1. C11b Cr<sub>2</sub>Al, +2% [100] uniaxial strain: PBEsol density of states within about 0.2 eV of the Fermi level 0.858 states/eV per atom, mean Fermi velocity 2.700 10⁵ m/s, energy relative to the unstrained cell 4.252 meV/atom, uniaxial stress, positive in tension 5.498 GPa
2. Ca<sub>3</sub>FeNb<sub>2</sub>O<sub>9</sub> (P-3m1), at 12 GPa: PBEsol (remark: doubtful: the cells may be in different spin or electronic states, so their differences needn't come from the stated change) net moment 0.00 μB/atom
3. AgMnTe<sub>2</sub> (Cm): HSE06 largest spin moment on one atom 4.288 μB
4. MnCo<sub>4</sub>In<sub>5</sub> (P4/mmm): AM05 calculated band gap 0.00 eV
5. BiAsS<sub>3</sub> (R3m): rVV10 (remark: without LO-TO splitting) top optical phonon 278 cm-1
6. HfRh5 (Cmmm), +0.5% biaxial strain in the (001) plane: HSE12s volume 14.5 Å³/atom
7. MgNi<sub>2</sub>Al (Fm-3m): HSE06 calculated band gap 0.00 eV
8. Au<sub>3</sub>Ge (I4/mcm), at 9 GPa: r2SCAN volume 16.9 Å³/atom
9. ScIrCoGe (F-43m), at 10 GPa: r2SCAN net moment 0.25 μB/atom
10. Co<sub>3</sub>CuSn<sub>4</sub> (P3m1): rVV10 (remark: doubtful: it relaxed to a cell whose proportions differ from the given one's by over 8%) density of states within about 0.2 eV of the Fermi level 1.069 states/eV per atom, spin polarisation near the Fermi level -44.25 %, largest spin moment on one atom 1.609 μB
11. VCo<sub>3</sub> (I4/mmm): PBEsol lowest optical phonon at the zone centre (negative if imaginary) 205.7 cm⁻¹
12. YbHg<sub>2</sub>P<sub>2</sub> (P-3m1): HSE06 lowest optical phonon at the zone centre (negative if imaginary) 47.32 cm⁻¹
13. Ta8Ru3Zn (P4/mmm): HSE06 volume 16.5 Å³/atom
14. magnesium sesquicarbide (Pnnm): HSE06 calculated smallest direct gap 3.538 eV
15. Pb<sub>4</sub>Cd<sub>2</sub>O<sub>4</sub>BrCl<sub>3</sub> (P1), -1.5% isotropic strain within the (010) plane: r2SCAN+rVV10+SOC calculated band gap 2.57 eV
16. C<sub>8</sub>H<sub>4</sub>N<sub>2</sub>S<sub>2</sub> (P2<sub>1</sub>/c): PBEsol+D3(BJ) hole mass (harmonic mean over directions) 2.589 m_e
17. WTa<sub>2</sub>Al<sub>8</sub> (C2/m): OFR2 density of states within about 0.4 eV of the Fermi level 0.387 states/eV per atom
18. ScZrTaO<sub>6</sub> (P-31c): TPSS volume 12.3 Å³/atom
19. WMoO<sub>6</sub> (Cmmm): PBEsol calculated band gap 0.22 eV
20. HfSn<sub>2</sub>SSe<sub>5</sub> (P3m1): rev-vdW-DF2 volume 25.5 Å³/atom
21. RbNdO<sub>2</sub> (R-3m): SevenNet-l3i5 (machine-learned potential) energy of formation -2.57 eV/atom
22. hexagonal Laves phase PuOs<sub>2</sub>: LDA calculated band gap 0.00 eV
23. SrPdMnGe<sub>2</sub> (I-4m2): MACE-MPA-0 (machine-learned potential) (remark: without LO-TO splitting) top optical phonon 206 cm-1
24. LiMgSc<sub>8</sub>Cd<sub>2</sub>Zn<sub>4</sub> (P2/m): r2SCAN energy of formation -0.27 eV/atom